First-principles data

CoSi2–Si junction (A orientation, doping density 2.5 × 10²⁰ cm⁻³, P fraction 1/3 in plane 1) by VASP (PBE) → ΦBn 0.0990 eV, Fermi level depth in the slab's bands 0.00 eV, log10 specific contact resistivity, p-type -8.43 Ω cm²
NiSi2 on Si, type A, doped to 3 × 10²⁰ cm⁻³ by our DFT code (LDA) → ΦBn 0.312 eV, interface separation work (W_sep) 2.73 J m-2, Fermi level depth in the slab's bands 0.00 eV, log10 of the n-type specific contact resistivity -9.11 Ω cm², log10 specific contact resistivity, p-type -9.01 Ω cm²